Simulation summary

ThPt$_2$Si$_2$ (I4/mmm) was studied in r2SCAN, where its density equals 12.53 g/cm³, its energy above competing phases equals 112 meV/atom, its cohesive energy equals 6.41 eV/atom and its states at Fermi level equals 0.44 per eV per atom.
SrCdBi2 (I4/mmm) was studied in PBEsol, Reuss's bound at 300 K, where its Reuss bulk modulus at 300 K by PBEsol equals 30 GPa.
Within r2SCAN, LuHfW$_3$Re (R3m) is found to have a formation energy of -0.2 eV/atom.
Y$_2$NbRu$_3$ (P4/mmm) was studied in r2SCAN, where its density equals 8.72 g/cm³, its energy above competing phases equals 1 meV/atom, its cohesive energy equals 5.95 eV/atom and its states at Fermi level equals 0.29 per eV per atom.